Calculated properties

| Crystal | Case | Functional | Remark | Result |
|---|---|---|---|---|
| sinoite (disilicon dinitride oxide) | Pd_{Si} | r2SCAN meta-GGA | this charge state isn't settled | QTAIM charge of the Pd atom with the defect in the 0 charge state 1.16 e; QTAIM charge of the Pd atom with the defect in the -2 charge state 0.75 e |
| hexagonal gallium nitride | Pd_{Ga} | r2SCAN meta-GGA | - | QTAIM charge of the Pd atom with the defect in the +2 charge state 0.99 e; QTAIM charge of the Pd atom with the defect in the +1 charge state 0.89 e; QTAIM charge of the Pd atom with the defect in the 0 charge state 0.79 e; QTAIM charge of the Pd atom with the defect in the -1 charge state 0.58 e; QTAIM charge of the Pd atom with the defect in the -2 charge state 0.27 e |
| 2H-molybdenum disulphide | Pd_{Mo} | r²SCAN+rVV10 | - | QTAIM charge of the Pd atom with the defect in the +1 charge state 0.34 e; QTAIM charge of the Pd atom with the defect in the -1 charge state 0.35 e |
| 4H-silicon carbide | Pd_{C}, Wyckoff 2b site, 4-fold coordinated by Si, mean neighbour distance 1.88 Å | r2SCAN meta-GGA | - | QTAIM charge of the Pd atom with the defect in the +2 charge state -1.46 e; QTAIM charge of the Pd atom with the defect in the +1 charge state -1.40 e; QTAIM charge of the Pd atom with the defect in the 0 charge state -1.40 e |